DFT results

## one Mg atom on free-standing monolayer h-BN with a four-atom hole (one N and its three neighbours) whose 6 rim atoms are replaced by O, at the transition state for passing through
r2SCAN+rVV10 results
remark: the saddle is unconfirmed
deformation energy of the sheet: 0.06 eV

## dissociative attachment of a free electron to CHI2 (gas phase, products CHI⁻ and I)
PBE0-D3(BJ)//ωB97X-D3(BJ) results
remark: not checked against measurements
thermochemical threshold energy at 0 K: 0.91 eV